Na3Tl (I4/mmm, #139) by r2SCAN -> mass density 3.87 g cm⁻³, signed distance to the hull of all other phases (positive above) 9 meV per atom, cohesive energy per atom 1.43 eV/atom, electronic DOS g(EF) 0.54 per eV per atom
KGaSe2 (C2/c) by r2SCAN+rVV10 -> mass density 3.81 g cm⁻³, signed distance to the hull of all other phases (positive above) 48 meV per atom, cohesive energy per atom 3.42 eV/atom
Sc2CS (P6_3/mmc, #194) by r2SCAN -> mass density 3.62 g cm⁻³, electronic DOS g(EF) 0.014 per eV per atom
Cs2Sn2BrCl5 (Pc, #7) by r2SCAN+rVV10 -> mass density 3.71 g cm⁻³, signed distance to the hull of all other phases (positive above) 2 meV per atom, cohesive energy per atom 3.31 eV/atom
CoNiBeSi2 (P3m1, #156) by r2SCAN -> mass density 5.51 g cm⁻³, signed distance to the hull of all other phases (positive above) -9 meV per atom, cohesive energy per atom 4.96 eV/atom, electronic DOS g(EF) 0.22 per eV per atom
thorutite (thorium titanate) by r2SCAN+D4 -> mass density 6.11 g cm⁻³, signed distance to the hull of all other phases (positive above) 4 meV per atom; vs measured: density = 6.08 g/cm³ (β, brannerite, single crystal, from lattice constants, X-ray)
Th2Pd2P (I4/mmm, #139) by r2SCAN+rVV10 -> mass density 10.42 g cm⁻³, signed distance to the hull of all other phases (positive above) 25 meV per atom, cohesive energy per atom 6.24 eV/atom, electronic DOS g(EF) 0.44 per eV per atom
Ra2YSbO6 (Fm-3m, #225) by r2SCAN+rVV10 -> mass density 8.23 g cm⁻³, signed distance to the hull of all other phases (positive above) -142 meV per atom, cohesive energy per atom 5.73 eV/atom